Computed values

Q: What does PET-MAD-S 1.6 (machine-learned potential) give for C1 Si3 Ti4 (space group Fmmm, no. 69)?
A: The formation energy is -0.1 eV/atom.

Experimentally, SiO2 (amorphous, glass) has a formation enthalpy of -903.49 kJ/mol.
Q: What does DFT-r2SCAN give for fluorite-type SiO2 (space group Fm-3m) (remark: doubtful: it includes the strain energy of another functional's geometry)?
A: The formation energy is -1.7 eV/atom.